Calculated properties

α-cristobalite SiO2(101) with 4.9 NH2 per nm², etch step (*O)3Si(NH2) + HF(g) + HF(g) → (*O)3SiF + HF(g) + NH3(g) (HF replacing NH2, with a second HF as the proton's relay), 1.63 nm² cell / transition-state theory on rev-vdW-DF2//r²SCAN+rVV10 (remark: r2SCAN+rVV10 missed its lab check on barriers; the products lie above the transition state; the surface is metastable, as it has a lower form) / log10 of the rate constant of crossing the barrier in s⁻¹ (from the adsorbed state, 25 °C): -0.6 / log10 of the rate constant of crossing the barrier in s⁻¹ (from the adsorbed state, 250 °C): 5.4 / log10 of the rate constant of crossing the barrier in s⁻¹ (from the adsorbed state, 600 °C): 8.6
β-Si3N4(0001) (NH2: 6.0 nm⁻², NH: 6.0 nm⁻²), etch step (*N)2(*NH)SiF + HF(g) + H2O(g) → (*N)2SiF2···*NH2 + H2O(g) (HF adding across the Si-N back bond (to *NH), with H2O as the proton's relay; biaxially strained by -4%), computational cell spanning 1.38 nm² in the surface plane / transition-state theory on HSE06-D3(BJ)//r²SCAN+rVV10 with a ωB97M-V cluster correction (remark: r2SCAN+rVV10 missed its lab check on barriers; other bonds change too; the products lie above the transition state; this method's largest rise lies between other states) / log10 of the rate constant of crossing the barrier in s⁻¹ (from the adsorbed state, 25 °C): -15.9 / log10 of the rate constant of crossing the barrier in s⁻¹ (from the adsorbed state, 250 °C): -3.8 / log10 of the rate constant of crossing the barrier in s⁻¹ (from the adsorbed state, 600 °C): 2.5